Computed values

| Compound | System | Method | Remark | Result |
|---|---|---|---|---|
| free-standing (110) slab of polar orthorhombic (Pca21) Hf₀.₅Zr₀.₅O₂ with 6 cation layers | polar axis c, Hf and Zr in alternate planes, bare | r2SCAN+rVV10 | not checked against measurements | mean bond distance from surface O to its 2 nearest-neighbor cations 2.00 Å; average Bader charge of 2-fold coordinated surface O -1.25 e; mean bond distance from surface O to its 3 nearest-neighbor cations 2.11 Å; average Bader charge of 3-fold coordinated surface O -1.31 e |
| free-standing (001) slab of polar orthorhombic (Pca21) HfO₂ with 12 cation layers | polar axis c, with 1 × (OH⁻ added on the positive face and H⁺ added on the negative face) per 26 Å² cell | r2SCAN+rVV10 | not checked against measurements | average M–O_2c bond length on the negative polar face 2.00 Å; average Bader charge of 2-fold cation-coordinated oxygen at the negatively polarized surface -1.25 e; average M–O_3c bond length on the negative polar face 2.16 Å; average Bader charge of 3-fold cation-coordinated oxygen at the negatively polarized surface -1.35 e; mean bond distance to the cations for 2-coordinate OH on the negatively polarised face 2.16 Å; average Bader charge of OH coordinated to 2 cations on the negatively polarized surface -0.67 e |